Simulation summary

Within TPSS, a neutral N vacancy (next to 1 Al and 3 B) in AlBN2 (space group R3m) (28-atom cell, from the pure elements) (remark: doubtful: it includes the strain energy of another functional's geometry) is found to have a formation energy E$_f$ of 4.1 eV. A neutral missing S atom (V$_{S}$) (site 1 of 2) in ordered CdS$_{0.5}$Se$_{0.5}$ (space group P3m1) (relative to the pure elements, supercell of 32 atoms) was studied in PBEsol, where its formation energy E$_f$ equals 2.9 eV.